Simulation summary

Within LDA, the (100) surface of LaScRhSi2 (space group I-4m2) (8.3 Å film) is found to have a work function of 3.59 eV. Ta<sub>4</sub>Ti<sub>3</sub>VFe<sub>4</sub> (space group P2/m, No. 10) was studied in r²SCAN (remark: doubtful), where its Poisson's ratio (Hill average) equals 0.282, its longitudinal speed of sound in a polycrystal equals 5.149 km/s, its transverse speed of sound in a polycrystal equals 2.838 km/s and its elastic Debye temperature equals 383.4 K. Within r²SCAN, the (010) surface plane of Y<sub>2</sub>ScZr<sub>3</sub>N<sub>6</sub> (space group C2/m, No. 12) (film thickness 4.9 Å) is found to have a theoretical band gap of 0.00 eV. A cobalt-on-vanadium substitution in tetragonal MnV<sub>2</sub>O<sub>4</sub> (space group I4<sub>1</sub>/amd, No. 141) (1 out of 8) was studied in r2SCAN+rVV10 (remark: not the ground state; doubtful: the cells may differ in a second way, such as a distortion that only some of them made, so their differences needn't come from the stated change), where its density of states within about 0.4 eV of the Fermi level equals 0.368 states/eV per atom.